Within BEEF-vdW, Ba2TaVN6 (space group Amm2) (remark: doubtful: the cell and its end members may not have kept one structure) is found to have a mixing energy relative to BaVN₃ and BaTaN₃ in the Cmcm structure of 12.15 meV atom⁻¹.